First-principles data

monoclinic Ga2O3, Li–Cl defect pair (Li_Ga–Cl_O), charge +1, spin 1, on the Ga site with 4 O at a mean 1.84 Å and the O site with 3 Ga at a mean 1.91 Å, about Cs symmetry, nucleus: O with 3 Ga at 1.86 to 2.04 Å, 2.4 Å from the atom with the most spin, mean of 2 alike by HSE06 hybrid DFT → isotropic ¹⁷O hyperfine constant A_iso -22.3 MHz, A_dip(¹⁷O) (A∥ = A_iso + 2A_dip) -15.4 MHz, quadrupolar coupling constant χ of oxygen-17 2.42 MHz, EFG asymmetry parameter η 0.15, integrated spin magnetization in the atom's Voronoi volume 0.177 electrons, site-projected net spin of s character (PAW sphere) 0.007 electrons
gas-phase dissociative ionization e⁻ + YPhCl2 → YPhCl⁺ + Cl + 2 e⁻ by ωB97M-V//ωB97X-D3(BJ) (remark: not checked against measurements) → Eth (thermochemical, 0 K) 11.18 eV
amorphous InGaZnO_x (In/Ga/Zn molar ratio 1/3/2), In atom (bonded to 5 O; 3.13 Å from the defect) at an O vacancy (charge 0; the missing O was bonded to 2 In and 2 Zn; nearest metals Zn at 1.4 Å, In at 1.8 Å, Zn at 2.3 Å, In at 3.1 Å and Zn at 3.2 Å) by HSE06 on r2SCAN geometries (remark: such values missed their lab check, which had only other elements; a learned potential made the glass; the sign means little, as η is near 1) → QCC C_Q for In-115 245 MHz
gas-phase proton-transfer reaction TiClI3 + HCl → TiCl2I2 + HI by transition-state theory with Eckart tunneling on r2SCAN-D4//ωB97X-D3(BJ) (remark: the same calculation in ωB97M-V missed its lab check on rates) → log10 of the bimolecular rate constant in cm³/(molecule·s) at 100 °C (high-pressure limit) -18.6, log10 of the bimolecular rate constant in cm³/(molecule·s) at 200 °C (high-pressure limit) -17.3, log10 of the bimolecular rate constant in cm³/(molecule·s) at 300 °C (high-pressure limit) -16.4, log10 of the bimolecular rate constant in cm³/(molecule·s) at 400 °C (high-pressure limit) -15.7
adsorbed SiH3 on Si-terminated TaSi2(10-12) carrying 6.5 pre-adsorbed I per nm², in-plane cell area 1.53 nm² by rev-vdW-DF2 (remark: the surface itself rearranges; the layer rearranges into a higher form than its reference, and a lower one may exist; an adsorbed state may be short-lived; the search may have missed a lower arrangement of the layer) → net charge of the adsorbed species by Bader analysis -0.45 e, Δφ on adsorption -0.03 eV, highest-frequency harmonic mode of the adsorbate 2126 cm-1
chlorinated m-HfO2(-111) with 9.2 Cl/nm², ligand transfer Cl* + Hdmae → dmae* + HCl (dmae = 2-dimethylaminoethoxide), which hands dmae to a top Hf atom (originally bonded to 4 O and 3 Cl), surface area of 1.31 nm² per cell by RPBE//r2SCAN+rVV10 (remark: not checked against measurements; a far lower form of the product probably exists; includes the strain of a crowded layer) → reaction energy ΔE = E(separated products) − E(separated reactants) 0.62 eV, ΔE from separated reactants to adsorbed products, prior to desorption 0.68 eV, reaction energy of the product desorption step -0.06 eV
(0001) face of hexagonal-phase La2O3 after hydroxylation, with OH at an areal density of 10.0 nm⁻², C atom (in C7H12HfNO; bonded to H, 2 C and Hf; one of 5 alike) of the adsorbed product of the step O-Hf(C5H5)(NMe2)2* + H2O → O-Hf(C5H5)(NMe2)(OH)* + HNMe2 (earlier: HfCp(NMe2)3 binds at O-H and loses NMe2 as HNMe2), adsorbed at a surface density of 0.83 × 10¹⁴ per cm² by HSE06 ΔSCF on r2SCAN+rVV10 geometries (remark: its lab check passed, but had no case like this; one of several forms of this termination; the surface is metastable, as it has a lower form; the product may have lower forms; a little less sure, as it converged slowly) → EB(C 1s) (adsorbate-free surface E_vac = 0, calibrated to one experimental line) 288.47 eV
clean InP(111)A-(2×2) surface, reaction PH2C(CH3)3(g) → PHC(CH3)3* + H* (dissociative adsorption; PHC(CH3)3 goes to the In atom and H to the P atom) at two bonded surface atoms (bare In and bare P), A = 1.80 nm² per surface cell by transition-state theory on HSE06-D3(BJ)//r2SCAN+rVV10 (remark: r2SCAN+rVV10 missed its lab check on barriers) → log10[k(400 °C)/s⁻¹], starting from the adsorbed state 4.8, log10[k(550 °C)/s⁻¹], starting from the adsorbed state 6.3, log10[k(700 °C)/s⁻¹], starting from the adsorbed state 7.3
a shorted capacitor of wurtzite Al0.67Sc0.33N (0001) between Mo(110) electrodes, 8 cation planes thick, ordered alloy with zigzag chains of the rarer cation, bcc Mo strained to fit the film, abrupt single-domain model, with Nb in place of the metal of the electrode's first plane at its top interface, polarized away from the top interface by r2SCAN+rVV10 (remark: not checked against measurements) → out-of-plane electric field E_film (negative if opposed to the polarization P) 4.5 MV/cm
initially bare cubic TaN(100), then modified (added F: 7.8 per nm²), recoil ejection of F from the surface, F recoil perpendicular to and away from the surface, outermost site, 1 F–Ta surface bond, cell area 0.77 nm², 0 K by PBEsol on r2SCAN geometries (remark: not checked against measurements) → E_removal (neutral F to infinite separation, unrelaxed) 6.11 eV
amorphous In-Zn oxide (In:Zn = 1:2), O atom (bonded to 1 In and 3 Zn; 3.96 Å from the defect) at an O vacancy with two H 4.3 Å away (charge 0; as two H on metals; the missing O was bonded to 4 In; the metals nearest to the vacant site are In at 2.2 Å, In at 2.7 Å, In at 2.7 Å, In at 2.9 Å and Zn at 3.0 Å) by HSE06 on r2SCAN geometries (remark: such values missed their lab check; a learned potential made the glass; includes a lasting rearrangement of the glass) → ¹⁷O C_Q 2.08 MHz
Al2Lu (space group Fd-3m), vacancy–O defect pair (v_Al–O_i) by RPBE (remark: not checked against measurements) → formation energy relative to the most stable O site in the extreme Al-rich limit, where a native defect has zero formation energy 1.59 eV, formation energy relative to the most stable O site in the extreme Lu-rich limit, where a native defect has zero formation energy 0.60 eV, ΔEf relative to the most stable O site (midpoint chemical potentials) 1.09 eV
Ge (Fd-3m) with Cd on 0.781% of the Ge sites (3.4×10²⁰ cm⁻³), periodic array of neutral dopants, at the undoped r2SCAN lattice by r2SCAN meta-GGA → average linear lattice strain if the cell were allowed to relax 0.113 %, dopant lattice expansion coefficient β = (Δa/a)/N 3.32 Å3
interstitial O near the interface of amorphous HfO2 on amorphous In2O3, 1.7 Å into the amorphous HfO2 from interface 2, bonded to 2 In + 1 O at charge +2, bonded to 2 Hf + 1 In at charge -2, Fermi level at the VBM of amorphous In2O3, against O2 molecules by HSE06 hybrid DFT (remark: one site in one model; its depth differs with its charge; not checked against measurements) → defect formation energy in charge state +1 -0.56 eV
non-crystalline Y2Si2O7, one Ne atom, at rest in the deepest energy well of a single cell, centered 2.56 Å from the closest atom of the undisturbed matrix, with a closest contact of 2.60 Å between Ne and O by r2SCAN+rVV10 (remark: a learned potential made the glass) → Bader effective charge of neon -0.03 e, largest shift in position of a host atom 0.09 Å, deformation energy of the glass 0.02 eV
amorphous Si3N4 with NH2 and NH surface densities of 4.3 and 4.3 nm⁻², etch step (*N)3SiF + HCl(g) → (*N)2SiClF + *NH (HCl breaking the Si-N back bond), Si center, neighbors before reaction F (1.61 Å), N (1.74 Å), N (1.74 Å) and N (1.75 Å), scission of the 1.74 Å bond, 1.16 nm² cell by HSE06-D3(BJ)//r2SCAN+rVV10 with a ωB97M-V cluster correction (remark: r2SCAN+rVV10 missed its lab check on barriers; a higher saddle may lie on the way; its edge-sharing tetrahedra may be unusually reactive; one patch of a glass that a learned potential made; one site of one small amorphous model; the saddle covers only a later part of the step; the saddle covers only part of the step; the surface is metastable, as it has a lower form) → reverse barrier height 1.81 eV